{"formula": "amorphous InGaZnO4", "case": "O atom (bonded to 1 Ga and 3 Zn; 3.41 Å from the defect) at interstitial H (charge +1; as a hydroxyl; nearest metals Zn at 2.3 Å, Ga at 2.4 Å, Zn at 2.8 Å, In at 3.0 Å and Ga at 3.1 Å)", "xc": "HSE06 on r2SCAN geometries", "remark": "such values missed their lab check; a learned potential made the glass; the structure isn't a minimum in HSE06; includes a lasting rearrangement of the glass", "C_Q(¹⁷O) [MHz]": 2.89}